DFT results

| compound | symmetry | system | method | remark | result |
|---|---|---|---|---|---|
| La₂Au₆Tl intermetallic | P3̄m1 | - | PET-MAD-S 1.6 (machine-learned potential) | - | bulk modulus K 85 GPa |
| Ga₄SeS₃ | C2/m | ordered, space group C2/m, 50% unlike pairs | MACE-MPA-0+D3(BJ) (machine-learned potential) | - | volume per atom 22.8 Å3/atom |
| Ti₄MoGa intermetallic | P4/mcc | - | HSE06 | - | bulk modulus K 137 GPa |
| MgZnO₂ (magnesium zinc oxide) | I4̄2d | ε_biax = -0.75% in the (001) plane | PBEsol | - | volume per atom 11.8 Å3/atom |
| Al₂SSe₂ | I4₁md | 2 GPa | HSE06 | - | computed VBM–CBM gap 3.42 eV |
| Ga₂Al₂PSb₃ | P1 | ordered, space group P1, 42% unlike pairs | r2SCAN | - | volume per atom 26.7 Å3/atom |
| Lu₆AsS₄ | Cmcm | - | PBEsol | - | electronic DOS in a window of about ±0.4 eV centered on the Fermi energy 0.502 states/eV per atom |
| Ti₇Ni intermetallic | Im3̄m | - | MEAM (force field) | without LO-TO splitting | ω_max(Γ) 243 1/cm |
| MnCo3 | P-6m2 | - | rVV10 | doubtful; without LO-TO splitting | ω_max(Γ) 284 1/cm |
| CaLaAlSn intermetallic | Amm2 | at the lattice parameters of CaLaGaSn | HSE06 | - | electronic DOS in a window of about ±0.2 eV centered on the Fermi energy 0.391 states/eV per atom; mean carrier speed at the Fermi energy 3.974 10⁵ m/s; G_VRH 31.93 GPa; E_VRH 79.97 GPa; νH 0.252; speed of sound (longitudinal, polycrystalline) 4.595 km/s |
| Rb₂MgGeS₄ | I4̄2m | - | B1WC | - | computed VBM–CBM gap 4.12 eV |
| MgMnCoPt intermetallic | P4̄2m | - | HSE06 | - | electronic DOS in a window of about ±0.4 eV centered on the Fermi energy 0.384 states/eV per atom; spin polarisation in the vicinity of the Fermi level -35.60 %; maximum local spin moment 4.255 μ_B |